Simulation summary

a single Sb adatom at a B step (with a triangular microfacet) of Pd(111) by DFT-PBEsol (remark: the program warned about an electronic state) → distance to the nearest Pd atom (at the step's foot) 2.58 Å, Bader charge (at the step's foot) 0.61 e, magnitude of its Hirshfeld spin moment (at the step's foot) 0.00 μB